First-principles data

HSE06 run on BaZrN₂ [P4/nmm] (remark: doubtful) finished: electron effective mass = 0.32 electron masses
r²SCAN run on pyrochlore indium germanate, -0.75% biaxial strain in the (111) plane finished: electron effective mass = 0.22 electron masses
r²SCAN run on MgMo₅Se₈ [F4̄3m] (remark: doubtful) finished: electron effective mass = 0.94 electron masses
PBEsol run on Sc2TaNbO8 [Pnc2], +1.2% biaxial strain in the (001) plane finished: electron effective mass = 1.67 electron masses
r²SCAN run on ordered In₀.₂Ga₀.₂Al₀.₆Sb [Cm], +1.6% biaxial strain in the (001) plane (remark: doubtful) finished: electron effective mass = 0.07 electron masses
HSE06 run on NaS [Cmce] (remark: doubtful: it relaxed to a cell whose proportions differ from the given one's by over 8%) finished: electron effective mass = 0.64 electron masses
rVV10 run on C₄H₁₁NO₂Te [Pmn2₁] finished: electron effective mass = 0.86 electron masses
r2SCAN+D3(BJ) run on C₆Br₄O₆Ru₂ [C2/m], +1.2% shear strain between [100] and [010] (remark: doubtful) finished: electron effective mass = 3.26 electron masses
r²SCAN run on 36H-silicon carbide, +2.25% shear strain between [0001] and [11-20] finished: electron effective mass = 0.51 electron masses; vs experiment: unstrained SiC (phase not stated): electron mass = 0.6 m_e
PBEsol run on NaNbS₂ [P6̄m2], -3% biaxial strain in the (0001) plane finished: electron effective mass = 0.45 electron masses
PBEsol run on InHF₂ [P6₃/mmc] finished: electron effective mass = 0.57 electron masses
LDA run on pyrite-type SiN₂, +1.2% biaxial strain in the (001) plane (remark: doubtful) finished: electron effective mass = 0.70 electron masses
r2SCAN+D3(BJ) run on CaSbO₃ [R3̄] finished: electron effective mass = 0.50 electron masses
r2SCAN+rVV10 run on LiLaTi₂O₆ [R3] finished: electron effective mass = 1.30 electron masses
HSE06 run on silica [P2₁/c], -0.75% biaxial strain in the (100) plane finished: electron effective mass = 0.56 electron masses; vs experiment: SiO2 (amorphous): electron mass = 0.5 m_e (film, tunnelling effective mass, thermally grown thin oxide, Fowler-Nordheim tunnelling)
HSE06+D3 run on C₅FeO₅ [C2/c] finished: electron effective mass = 4.10 electron masses
LDA run on Ga₂STe₂ [C2/m], +3.6% shear strain between [001] and [010] finished: electron effective mass = 0.28 electron masses
GLLB-SC run on wurtz-stannite AgCd₂GaS₄, -3% biaxial strain in the (001) plane finished: electron effective mass = 0.17 electron masses
LDA run on CH4N2O [P21212] finished: electron effective mass = 0.98 electron masses
optB88-vdW run on MgMoN₂ [P6₃/mmc], -1.5% biaxial strain in the (0001) plane finished: electron effective mass = 0.70 electron masses
SCAN+rVV10 run on TlGeSbBr6 [P312] finished: electron effective mass = 0.51 electron masses
LDA (VWN) run on CsRb3S2 [P-4m2] finished: electron effective mass = 0.32 electron masses
HSE06+D3(BJ) run on C8H6N2O2Se4 [P-1], on the lattice of C8H6N2O2S4 (remark: doubtful) finished: electron effective mass = 0.57 electron masses
HSE06 run on Si₂H₂Cl₄ [P2₁/c], +1.5% uniaxial strain along [001], other dimensions held (remark: doubtful) finished: electron effective mass = 1.68 electron masses